Calculated properties

compound	symmetry	case	functional	remark	result	expt.
triclinic VAg₂AsO₆	#2	-	PBEsol	doubtful	orientationally averaged electronic relative permittivity εr,∞ 5.643; polarization-averaged long-wavelength refractive index 2.375	-
orthorhombic ordered Mg₀.₇₅Cd₀.₂₅O	#47	+1.5% uniaxial deformation along [100]	LDA	-	orientationally averaged electronic relative permittivity εr,∞ 3.890; polarization-averaged long-wavelength refractive index 1.972	-
monoclinic TiHfY₂N₂O₄	#5	-	r²SCAN+D3(BJ)	-	orientationally averaged electronic relative permittivity εr,∞ 6.020; polarization-averaged long-wavelength refractive index 2.454	-
Mg2Zn4Se3S2Te	P1	-	r2SCAN	-	orientationally averaged electronic relative permittivity εr,∞ 5.538; polarization-averaged long-wavelength refractive index 2.353	-
rhombohedral La₄Sr₃O₉	#155	-	r²SCAN+D4	-	orientationally averaged electronic relative permittivity εr,∞ 3.803; polarization-averaged long-wavelength refractive index 1.950; birefringence (ne − no) -0.004	-
rock-salt SrO	#225	-	LDA	-	orientationally averaged electronic relative permittivity εr,∞ 3.899; polarization-averaged long-wavelength refractive index 1.974; birefringence (ne − no) 0.000	electronic permittivity 3.3 (rock salt), refractive index 1.87 (at 589.3 nm, 293 K)
AgZn2AlS3O	Cm	-	r2SCAN	-	orientationally averaged electronic relative permittivity εr,∞ 5.301; polarization-averaged long-wavelength refractive index 2.303	-
orthorhombic BaSeBr	#71	-	PBEsol+D3(BJ)	-	orientationally averaged electronic relative permittivity εr,∞ 3.900; polarization-averaged long-wavelength refractive index 1.975	-